Computed values

Crystal, System, Method, Remark, "Transition-state energy relative to the initial state, excluding zero-point energy [eV]"
inward diffusion of C at the Ru(10-11) surface, "1.5 C atoms/nm², from its most stable site up to 2.15 Å deep to that 2.15 to 4.3 Å deep", BEEF-vdW on rescaled rev-vdW-DF2 geometries, "not checked against measurements; not the effective barrier, as the route passes a lower minimum that would trap the atom", 1.89
B diffusion into the Mo(100) surface, "1.3 B atoms/nm², from its most stable site up to 2.15 Å deep to that 2.15 to 4.3 Å deep", BEEF-vdW on rescaled rev-vdW-DF2 geometries, "not checked against measurements; a host atom moved far off its site; metastable, as a structure with a displaced host atom lies lower; not the effective barrier, as the route passes a lower minimum that would trap the atom", 2.38
outward hopping of F at the Al termination of RuAl(100), "the most weakly bound atom of an adsorbed layer of 9.8 F atoms/nm² (7 per cell), with the others left on the surface, from its most stable site up to 2.15 Å deep to that on the surface", rev-vdW-DF2, "not checked against measurements; the saddle leads to a state with another adatom moved; not the effective barrier, as the route passes a lower minimum that would trap the atom", 0.05
N in-diffusion at Si-terminated PtSi(011), "axes b < a < c, 1.3 N atoms/nm², from its most stable site on the surface to that up to 2.37 Å deep", rev-vdW-DF2, "not checked against measurements; metastable, as a structure with a displaced host atom lies lower; the saddle leads to a state with a displaced host atom; not the effective barrier, as the route passes a lower minimum that would trap the atom", 1.19